Sr2RaO3 in P-3m1, #164 by HSE06 hybrid DFT => computed smallest valence-to-conduction band separation at the same k-point 3.99 eV
ZnIrZr2 in P21/m, #11, (001) face by r2SCAN meta-GGA => work function φ 2.92 eV
YTlP2Se6 in P21, #4 by r2SCAN meta-GGA => magnetization M 0.00 Bohr magnetons per atom
Ru3ThC in Pm-3m, #221, (110) face by r²SCAN+rVV10 => work function φ 3.88 eV
dilithium acetylide (Li2C2) in Immm, #71, (101) face by band alignment in G0W0 (on r²SCAN's bands) => ionization energy (G0W0) 7.21 eV, G0W0 electron affinity of the most stable surface 1.25 eV
strontium monoxide (SrO) in P63/mmc, #194 by r2SCAN meta-GGA => computed energy gap 3.03 eV; vs measured: SrO (Fm-3m): band gap = 5.8 eV
Zn2CdS3 in Cc, #9 by r2SCAN meta-GGA => ΔHf -0.92 eV per atom
CrSi31O64 in C2, #5 by r2SCAN meta-GGA (remark: the magnetic order is undecided) => max. atomic moment 1.49 μ_B, saturation magnetization 0.02 T
GaNaP in C2/m, #12 by r²SCAN+rVV10 => shear modulus 21 GPa, Young's modulus 55 GPa
ZrHfSb in Pnma, #62, (210) face by r2SCAN meta-GGA => surface energy 1.40 J/m²
AgHC2O2 in P21/c by r²SCAN+rVV10 => ΔHf -0.52 eV per atom
tetragonal AuCsI3 perovskite by HSE06 hybrid DFT => computed smallest valence-to-conduction band separation at the same k-point 0.80 eV, computed electronic band gap Eg with SOC included 0.73 eV; vs measured: optical gap = 1.31 eV (distorted perovskite, optical reflectivity)
Sc7Hf28PN35 in R3, no spin by r2SCAN meta-GGA => atomic volume 11.7 Å³ per atom
SnZrO3 in Pbam, #55 by HSE06 hybrid DFT => computed energy gap 3.20 eV
rhodarsenide (Rh2As), He(i) by r2SCAN meta-GGA => He binding energy (one added atom) -3.25 eV, relaxation volume of one He interstitial 13.9 Å^3, change in total magnetic moment of the cell on adding one He atom 0.00 μ_B
PaZr2 in Cmcm, (041) surface by r²SCAN+rVV10 => surface energy 2.03 J/m²